| Compound | Theory | Remark | Result |
|---|---|---|---|
| Lu/AlP(110) Schottky junction | r²SCAN with HSE06 band edges | this method failed a lab check: a barrier's change between two contacts on one III–V crystal; this method failed a lab check: a barrier's change between two nitrides or other such compounds on Si or Ge | electron barrier 0.325 eV; hole barrier 1.93 eV |
| β-Ga2O3/β-Al1.25In0.5Ga0.25O3 interface, pseudomorphic on β-Al1.25In0.5Ga0.25O3(010) | a dielectric-dependent hybrid+SOC | - | electron barrier from the first layer into the second 0.444 eV; theoretical first layer's gap 5.00 eV; theoretical second layer's gap 5.59 eV |